Cu₃ReAs₂Se₂ [Cmm2] by DFT (r2SCAN) -> net magnetization 0.00 μB/atom
GaMgYO₄ [Pnma] by DFT (r2SCAN) -> net magnetization 0.00 μB/atom
TiB₂ [I4₁/amd] by DFT (r2SCAN) -> net magnetization 0.00 μB/atom
Fe₃CuYSr₄O₁₁ [I4mm] by DFT (r2SCAN) -> net magnetization 0.00 μB/atom
Al₁₃Zr₅Ge₂ [C2/m] by DFT (r2SCAN) -> net magnetization 0.00 μB/atom
Co21Cu6Al25Ge2 [R-3m] by DFT (r2SCAN) (remark: the magnetic order is undecided) -> net magnetization 0.24 μB/atom
karrooite (MgTi2O5) [Cmcm] by DFT (r2SCAN) -> net magnetization 0.00 μB/atom
Zn₇Au₉CuMg₃ [Pmmm] by DFT (r2SCAN) -> net magnetization 0.00 μB/atom
Hf₆In₃N₄ [P6̄m2] by DFT (r2SCAN) -> net magnetization 0.00 μB/atom
CoHPO3·H2O [Pca21] by r2SCAN+U+rVV10 -> net magnetization 0.00 μB/atom
AlLiKRbAs₂ [C2/m] by HSE06+D3 -> net magnetization 0.00 μB/atom
CuSnI3 [R-3] by HSE06+D3 -> net magnetization 0.00 μB/atom